YSc₂Pt₃ (space group #123) by r2SCAN -> formation energy -1.29 eV per atom
ScIr₆Ga₅ (space group #71) by r2SCAN -> formation energy -0.59 eV per atom
La₆AgAu₅ (space group #71) by r2SCAN -> states at Fermi level with spin-orbit coupling 0.75 per eV per atom
Ca₂Rh₂Al₃ (space group #12) by r2SCAN -> bulk modulus 75 GPa
Y₃Mg₂ (space group #167) by r2SCAN -> formation energy 0.01 eV per atom
PdTi2Se4 (space group C2/m) by HSE06 -> calculated band gap 0.00 eV
Ag₂ZnSiO₄ (space group #7) by HSE06 -> calculated band gap 2.24 eV
BaNpO₄(OH)·H₂O (space group #2) by r2SCAN shifted to the HSE06 gap -> onset of direct absorption at 1 per μm 4.41 eV, calculated onset above band gap 0.83 eV, onset of direct absorption at 10 per μm 4.63 eV, direct absorption at 589 nm 0.00 per μm, efficiency of an ideal solar cell 0.5 μm thick by direct absorption 0.2 %
zinc hydroxide phosphate (Zn₂(PO₄)(OH)) (space group #2) by r2SCAN -> bulk over shear modulus 2.16, longitudinal sound speed 5.51 km/s, transverse sound speed 2.95 km/s, mean sound speed 3.29 km/s, Debye temperature 443 K, minimum lattice thermal conductivity 1.3 W/(m K)
MgIn₃ (space group #123) by r2SCAN -> nearest neighbours (Mg–In) 3.14 Å, nearest neighbours (In–In) 3.32 Å
Ca₃In₂As₄ (space group #15) by r2SCAN+rVV10 -> electron density of states mass 0.90 m_e, effective density of conduction states at 300 K 2.1e+19 per cm³, distance to the next conduction band 0.04 eV, hole mass 0.28 m_e, hole density of states mass 0.30 m_e, effective density of valence states at 300 K 4.2e+18 per cm³
Cu₃Ag (space group #51) by r2SCAN -> colour CIELAB (L*) 86, colour CIELAB (a*) 2, colour CIELAB (b*) 10, colour CIELAB (C*) 10